First-principles data

## trigonal WSSe [P-3m1, trigonal], free-standing 2D crystal, 1 ML
r2SCAN+D3(BJ) results
remark: doubtful
CBM depth below vacuum: 4.1 eV